First-principles data

thermal ALD of Ru on Ru(0001) from Ru(dmbd)(CO)3, then CH3CH2I, then H2, doses: 10 Pa for 2 s then 100 Pa for 10 s then 100 Pa for 10 s, with 5 s purges, dmbd: 2,3-dimethylbutadiene by a mean-field microkinetic model on r²SCAN+rVV10//rev-vdW-DF2 (worse than guessing on published processes) (remark: this model missed its lab check; the model has no sink for the precursor's carbon, so any that stays limits growth; no sign that the precursor is stable) -> top of the ALD temperature window over a 50 to 400 °C sweep 400 °C
thermal ALD cycle RhH(CO)₄ / purge / H₂O / purge for Rh on Rh(111), doses: 10 Pa for 2 s then 100 Pa for 10 s, with 5 s purges by a mean-field microkinetic model on optB88-vdW//rev-vdW-DF2 (worse than guessing on published processes) (remark: this model missed its lab check; the model has no sink for the precursor's carbon, so any that stays limits growth; no sign that the precursor is stable) -> top of the ALD temperature window over a 50 to 400 °C sweep 50 °C
thermal ALD of Ir on Ir(211) using CpIr(C2H4)2 and HCOOH, doses: 10 Pa for 2 s then 100 Pa for 10 s, with 5 s purges by a mean-field microkinetic model on RPBE//rev-vdW-DF2 (worse than guessing on published processes) (remark: this model missed its lab check; every site acts as a step edge in the model; the precursor already loosens a ligand as it lands; the model has no sink for the precursor's carbon, so any that stays limits growth; no sign that the precursor is stable) -> top of the ALD temperature window over a 50 to 400 °C sweep 400 °C